crystal  space group  case  functional  result
RuY4Ge8  Pmm2  recoil-free γ-ray resonance absorption by ruthenium-99  r²SCAN  δIS (Ru, rel. to Ru metal) -0.30 mm/s; quadrupolar coupling constant at the Ru nucleus 0.28 mm/s; ruthenium electric field gradient (Vzz) 3.66 ×10²¹ V/m²; EFG asymmetry parameter η at the Ru site 0.18
Ag3Pd4Mn  I4/mmm  -  r²SCAN  density of states at the Fermi level 0.32 per eV per atom